DFT results

L12 Al<sub>3</sub>Ce by r²SCAN -> formation energy per atom -0.35 eV per atom
AlIn<sub>2</sub>P<sub>2</sub>Sb (space group #164), neutral vacant indium site, 24-atom supercell, elemental reference states by LDA -> E<sub>form</sub> 0.86 eV
MAX-phase GaNb<sub>2</sub>C, phosphorus atom occupying a carbon lattice site, 1 in every 8 substituted by PET-MAD-S 1.6 (machine-learned potential) -> substitution energy 1.19 eV
rock-salt PbSe (space group #225) by HSE -> computed direct gap E<sub>g</sub>,dir 0.896 eV [expt.: smallest direct gap 0.29 eV (rocksalt, 300 K, direct)]
BiZnMgSbN<sub>4</sub> (space group #119) by revPBE -> formation energy per atom 0.35 eV per atom
InLiO<sub>2</sub> (space group #166) by GGA-PBEsol (remark: without LO-TO splitting) -> top zone-centre optical mode 485 cm⁻¹
NbLiS<sub>3</sub>(11-20) surface (space group #148), 6.1 Å slab by GGA-PBEsol -> average nearest-neighbour interatomic distance 2.328 Å, film thickness t from the outermost nuclear positions 5.982 Å, min. internuclear distance 2.195 Å
YScInN3 (space group P3m1) by BLYP -> computed widest band gap in the vicinity of the Fermi level 1.243 eV, computed E<sub>LUMO</sub> − E<sub>HOMO</sub> 1.243 eV
ordered Ga<sub>0.2</sub>Al<sub>0.8</sub>As(100) surface (space group #82), 13.5 Å slab by GGA-PBEsol -> ionization energy 4.95 eV
AlV<sub>2</sub>C MAX phase(11-20) surface (space group #194), 7.2 Å slab by GGA-PBE -> workfunction 3.46 eV
TiZrHf<sub>2</sub>O<sub>8</sub> (space group #6) by HSE -> computed widest band gap in the vicinity of the Fermi level 4.711 eV, computed E<sub>LUMO</sub> − E<sub>HOMO</sub> 4.711 eV
Al<sub>3</sub>AsSb<sub>2</sub> (space group #156), selenium atom occupying an antimony lattice site (site 3 of 4), 1 in every 12 substituted by PBE+D3(BJ) (remark: doubtful: it includes the strain energy of another functional's geometry) -> substitution energy -0.29 eV
ordered AlP<sub>0.5</sub>Sb<sub>0.5</sub> (space group #160), neutral vacant phosphorus site, supercell size: 28 atoms by GGA-PBE (remark: doubtful) -> total spin magnetic moment of the cell 0.220 μ_B, highest spin moment of any atom 0.011 μ_B
PdAs<sub>2</sub> (space group #205) by r²SCAN -> computed band gap E<sub>g</sub> 0.00 eV
beta-tin Si(110) surface, 8.5 Å slab by LDA -> workfunction 4.82 eV [expt.: Si (Fd-3m): work function 4.7 eV (single crystal, (110) face, clean reconstructed surface)]
trigonal Te (space group P3221) by GGA-PBEsol -> lattice parameter a 4.321 Å, unit-cell edge length c 5.945 Å [expt.: a = 4.457, c = 5.927 Å (A8, hexagonal, 298 K)]